Task: estimate the transition-state theory on rev-vdW-DF2//r2SCAN+rVV10 result for MoO2Br2 adsorbed on a-SiO2 with a surface OH coverage of 4.1 per nm² (supercell area 1.45 nm², p_gas = 10 Pa) (remark: not checked against measurements; one patch of a glass that a learned potential made; the slab has a lower form).
Answer: log10 of the fractional coverage of physisorbed or chemisorbed intact molecules in equilibrium with the gas at 250 °C, not counting reactions -6.8

Task: estimate the transition-state theory on optB88-vdW//r2SCAN+rVV10 result for MoO2Cl2 adsorbed on a full inhibitor layer of aniline (bound by aniline → aniline*; 0.9 per nm²) on amorphous Al2O3 bearing 7.2 fluorine atoms per square nanometer (supercell area 1.11 nm², p_gas = 10 Pa) (remark: not checked against measurements; one patch of a glass that a learned potential made; the slab has a lower form; with estimated vibrations).
Answer: log10 of the fractional coverage of physisorbed or chemisorbed intact molecules in equilibrium with the gas at 400 °C, not counting reactions -6.3

Task: estimate the transition-state theory on r2SCAN+rVV10 result for trichloro(cyclopentadienyl)hafnium adsorbed on a full inhibitor layer of acetylacetone (enol) (bound by Hacac → C5H7O2* + ½ H2; 2.7 per nm²) on bare W(110) (1.48 nm² cell, gas at 10 Pa) (remark: not checked against measurements; with estimated vibrations).
Answer: log10 of the fractional coverage of physisorbed or chemisorbed intact molecules in equilibrium with the gas at 250 °C, not counting reactions -9.3

Task: estimate the transition-state theory on HSE06-D3(BJ)//r2SCAN+rVV10 result for Mo(CO)6 adsorbed on a full inhibitor layer of butylamine (bound by BuNH2 → C4H11N*; 1.7 per nm²), less one molecule per cell, on a-Si3N4 with an areal density of 4.3 per nm² for NH2 and 4.3 per nm² for NH (supercell area 1.16 nm², p_gas = 10 Pa) (remark: not checked against measurements; one patch of a glass that a learned potential made; the slab has a lower form; with estimated vibrations).
Answer: log10 of the fractional coverage of physisorbed or chemisorbed intact molecules in equilibrium with the gas at 250 °C, not counting reactions -6.6